RPBE ΔSCF on r²SCAN+rVV10 geometries gives a surface Ir atom (bonded to 9 Ir, and to Cl of the adsorbate; 0.1 Å above the adsorbate-free surface's top heavy atom; one of 3 alike) beside intact adsorbed SiHCl3 on adsorbate-free Ir (111) facet (coverage 0.98 per nm²) (remark: its lab check passed, but had no case like this; partly dissociated, with a bond stretched by over 18%; at best metastable, as a reacted form is lower) a core-level Ir 4f7/2 binding energy (from the Fermi level, calibrated to one measured line) of 60.60 eV and a core-level Ir 4f7/2 binding-energy shift (relative to the substrate's own line) of -0.21 eV.